At the PBEsol level, W substituting for Ta in TaNbC2 (space group P-6m2) (1 in 8) shows a substitutional energy of 1.15 eV.
At the PBEsol level, a CdPbTe₂(112̄0) slab (space group #166) (4.4 Å thick film) shows a mean nearest-neighbor separation of 2.833 Å, a slab thickness d between the centres of the outermost atoms of 2.463 Å and a minimum distance between any two atoms of 2.785 Å.
According to PBE, a Ge₂O₆Ti(001) slab (space group #5) (17.6 Å thick film) has a CBM depth below vacuum of 4.22 eV.
At the PBE+D3(BJ) level, Mo₄S₇Se (space group #156) shows an a-axis lattice constant of 3.163 Å and a c-axis length of 24.30 Å.
At the PBE+D3(BJ) level, the Nb_W defect (site 1 of 4) in S₇SeW₄ (space group #156) (1/16 substitution) shows an a-axis lattice constant of 3.182 Å, a c-axis length of 24.27 Å, a doped-site bond distance d_avg, averaged over the 6 nearest neighbours of 2.436 Å and a ΔV_atom/V_atom of 0.128 %.
According to PBE, AsFe₂S₂Sb (space group #7) has a shear modulus (VRH average) of 100.9 GPa, a VRH-averaged elastic modulus E of 239.7 GPa, a Hill-averaged Poisson ratio of 0.188, a longitudinal acoustic velocity (polycrystalline average) of 6.322 km/s and an aggregate shear-wave velocity VS of 3.920 km/s.
At the r2SCAN level, Ag₂Cr₃S₅SeTe (space group #143) shows a computed band gap of 0.00 eV.
According to PBE, HfO₈Si₂Ti (space group #71) has a mass per unit volume of 5.741 g/cm³, a mean nearest-neighbor separation of 1.853 Å, an a-axis lattice constant of 5.772 Å, a b-axis lattice constant of 6.337 Å, a c-axis length of 6.492 Å and a mean Ti–neighbor distance (6 nearest neighbors) of 1.978 Å.
According to PBEsol, Ge₃NiPd₂TaTi₂ (space group #38) has a mass per unit volume of 9.582 g/cm³, a mean nearest-neighbor separation of 2.481 Å, an a-axis lattice constant of 3.724 Å, a b-axis lattice constant of 11.23 Å, a c-axis length of 6.345 Å and a mean Pd–neighbor distance (4 nearest neighbors) of 2.491 Å.
According to revPBE+D3(BJ), a neutral Sn vacancy in GeSiCSn (space group R3m) (28-atom cell, from the pure elements) (remark: doubtful: it includes the strain energy of another functional's geometry) has a ΔEf of 3.77 eV.
At the PBEsol level, an AlGa₂InSb₄(112̄0) slab (space group #160) (11.0 Å thick film) shows a CBM depth below vacuum of 4.13 eV.
At the LDA level, Pb₂SSe₃Sn₂ (space group #139) shows a shear modulus (VRH average) of 33.01 GPa, a VRH-averaged elastic modulus E of 83.76 GPa, a frequency of the highest optical mode at Γ in the computed cell of 146.5 cm^-1, a Hill-averaged Poisson ratio of 0.269, a longitudinal acoustic velocity (polycrystalline average) of 3.771 km/s and an aggregate shear-wave velocity VS of 2.120 km/s.